First-principles data

Crystal  System  Functional  Remark  Initial-state component of the O 1s binding energy shift with respect to O bound to Mo in gaseous MoO2Cl2 [eV]
Ge(100)-2×1 surface saturated with H–Ge–Ge–SH dimers, all oriented the same way within a row  O atom (in ClMoO2; bonded to Mo; one of 2 alike) of the adsorbed product of the step S-H* + MoO2Cl2 → S-MoO2Cl* + HCl, coverage 0.78 per nm²  r2SCAN ΔSCF on r2SCAN+rVV10 geometries  not checked against measurements; the product may have lower forms  -0.52